DFT results

crystal, case, theory, remark, result
bare W(110), "reaction HfI4 → HfI3* + I* at a full inhibitor layer of (dimethylamino)trimethylsilane (bound by SiMe3(NMe2) → SiC5H14N* + ½ H2; 2.0 per nm²), 1.48 nm² cell", r²SCAN+rVV10, "the inhibitors move aside, over an unknown barrier", "d_TS(Hf–I), reacting atoms 4.07 Å; d_TS(Hf–W), reacting atoms 4.21 Å; d_TS(I–W), reacting atoms 3.45 Å"
bare Cu(111), "reaction HfI4 → HfI3* + I* at a full inhibitor layer of 3-hexyne (bound by hexyne → C6H9* + ½ H2; 2.7 per nm²), less one molecule per cell,, 1.48 nm² cell", r²SCAN+rVV10, "the inhibitors move aside, over an unknown barrier", "d_TS(Hf–I), reacting atoms 3.71 Å; d_TS(I–Cu), reacting atoms 2.90 Å"